Computed values

We ran r2SCAN+rVV10 on monoclinic BrClGa2Te2 (Cm) and found that its mean Bader charge (Ga) is 0.95 e, its mean Bader charge (Te) is -0.39 e, its mean Bader charge (Br) is -0.51 e and its mean Bader charge (Cl) is -0.60 e.